Calculations on BaCo3V2O8(OH)2 (space group R-3m) with r2SCAN+U yield a NN O–H separation of 0.99 angstrom, a NN V–O separation of 1.66 angstrom, a NN Co–O separation of 1.96 angstrom and a NN Ba–O separation of 2.83 angstrom.
With r2SCAN, we obtain for NaCaIrH6 (space group F-43m) a NN Ir–H separation of 1.67 angstrom, a NN Ca–H separation of 2.54 angstrom and a NN Na–H separation of 2.54 angstrom.